At the r²SCAN on r²SCAN+rVV10 geometries level, a surface Hf atom (bonded to 3 O and 3 F, and to O of the adsorbate; 2.7 Å below the adsorbate-free surface's top heavy atom) beside intact adsorbed acetic acid on amorphous HfO2 with 6.7 F per nm² (coverage 0.84 per nm²) (remark: one small patch, and a learned potential made the glass; the surface is metastable, as it has a lower form; at best metastable, as a reacted form is lower; a bond of the surface opens) shows a Bader charge of Hf (ground state) of 2.71 e and a Bader charge of Hf (with the core hole, counting its charge) of 2.88 e.